DFT results

Formula, Symmetry, Functional, Result
BaAl2ZrO6, R32, DFT (PBEsol), theoretical E_gap 3.1 eV
Fe2Ni3, R-3m, r2SCAN+rVV10, density of electronic states g(E) within roughly 0.2 eV on either side of the Fermi level 0.922 states/eV per atom; spin polarisation of the electronic states near the Fermi level -71.00 %; maximum local spin moment 2.755 μ_B